Computed values

We ran r2SCAN+U on TaTiO4 (P-1, #2) (remark: the magnetic order is undecided) and found that its net magnetic moment μ is 0.2 Bohr magnetons per atom. We ran r2SCAN+U+rVV10 on MnRuO3(SO4) (P-1) (remark: the magnetic order is undecided) and found that its net magnetic moment μ is 0.3 Bohr magnetons per atom. We ran DFT (r2SCAN) on TaSr2P2 (P42/mnm, #136) and found that its net magnetic moment μ is 0.0 Bohr magnetons per atom. When CaSnC2O6 (P21212, #18) is calculated with DFT (r2SCAN), the net magnetic moment μ is 0.0 Bohr magnetons per atom. When ZrMn3S5 (P2/c, #13) is calculated with r2SCAN+rVV10, the net magnetic moment μ is 0.0 Bohr magnetons per atom. We ran r2SCAN+rVV10 on Nb2RuO7 (C2/m, #12) and found that its net magnetic moment μ is 0.0 Bohr magnetons per atom. When ZrCuSbO5 (Cc, #9) is calculated with r2SCAN+rVV10, the net magnetic moment μ is 0.0 Bohr magnetons per atom. We ran DFT (r2SCAN) on Ni5VSi3 (Pnma, #62) and found that its net magnetic moment μ is 0.0 Bohr magnetons per atom. We ran DFT (r2SCAN) on Ti2Rb4NH2OF15 (P1, #1) and found that its net magnetic moment μ is 0.0 Bohr magnetons per atom. When ordered TiGe0.5Si1.5 (Pmmn, #59) is calculated with DFT (r2SCAN), the net magnetic moment μ is 0.0 Bohr magnetons per atom. When InYBa3Sb4 (P-1, #2) is calculated with DFT (r2SCAN), the net magnetic moment μ is 0.0 Bohr magnetons per atom. When NbGe3 (P2221, #17) is calculated with DFT (r2SCAN), the net magnetic moment μ is 0.0 Bohr magnetons per atom. When Cr3V2Si (Cmcm, #63) is calculated with DFT (r2SCAN), the net magnetic moment μ is 0.6 Bohr magnetons per atom. When Al4Pt5Ir2Y (I4/mmm, #139) is calculated with DFT (r2SCAN), the net magnetic moment μ is 0.0 Bohr magnetons per atom. We ran r2SCAN+rVV10 on RuCu2S3 (I4/mmm, #139) (remark: the magnetic order is undecided) and found that its net magnetic moment μ is 0.0 Bohr magnetons per atom. We ran DFT (r2SCAN) on Ba2LiBrO6 (P-3m1, #164) and found that its net magnetic moment μ is 0.0 Bohr magnetons per atom. When RhFe3 (Fm-3m, #225) is calculated with DFT (r2SCAN), the net magnetic moment μ is 2.4 Bohr magnetons per atom. In the lab, Fe0.75Rh0.25 (alloy) shows a saturation moment per atom of 2.39 μB (0 K). We ran r2SCAN+U on CoBiSrSbO6 (Pc, #7) and found that its net magnetic moment μ is 0.0 Bohr magnetons per atom. When Fe4NaSb12 (P4/mmm, #123) is calculated with DFT (r2SCAN), the net magnetic moment μ is 0.0 Bohr magnetons per atom. We ran r2SCAN+rVV10 on Sc2Si2N4Se (P21, #4) and found that its net magnetic moment μ is 0.0 Bohr magnetons per atom. We ran DFT (r2SCAN) on LaF (P-3m1) (remark: the magnetic order is undecided) and found that its net magnetic moment μ is 0.1 Bohr magnetons per atom. We ran DFT (r2SCAN) on GaCoFeNb (F-43m, #216) and found that its net magnetic moment μ is 0.0 Bohr magnetons per atom. We ran DFT (r2SCAN) on Ir5Os12B17 (P3m1, #156) and found that its net magnetic moment μ is 0.0 Bohr magnetons per atom. When TiNb2O4 (Pm) is calculated with r2SCAN+U (remark: the magnetic order is undecided), the net magnetic moment μ is 0.1 Bohr magnetons per atom. When Mn4CrC3 (Cmcm, #63) is calculated with DFT-PBEsol (remark: the magnetic order is undecided), the net magnetic moment μ is 0.0 Bohr magnetons per atom. We ran DFT (r2SCAN) on Ta4Ge (C2) and found that its net magnetic moment μ is 0.0 Bohr magnetons per atom. We ran DFT (r2SCAN) on Co6BeSi12 (C2/m) and found that its net magnetic moment μ is 0.0 Bohr magnetons per atom. We ran r2SCAN+rVV10 on Li25CaBi9 (P63/mcm) and found that its net magnetic moment μ is 0.0 Bohr magnetons per atom. We ran r2SCAN+rVV10 on RhGa2CuS5 (Cmc21, #36) and found that its net magnetic moment μ is 0.0 Bohr magnetons per atom. When VAlFe2O6 (P1, #1) is calculated with r2SCAN+U (remark: the magnetic order is undecided), the net magnetic moment μ is 0.0 Bohr magnetons per atom. When Ti4Hf3Na2K3Te14 (P-3m1, #164) is calculated with DFT (r2SCAN) (remark: the magnetic order is undecided), the net magnetic moment μ is 0.0 Bohr magnetons per atom. When AlBN2 (Cmc21) is calculated with DFT (r2SCAN), the net magnetic moment μ is 0.0 Bohr magnetons per atom.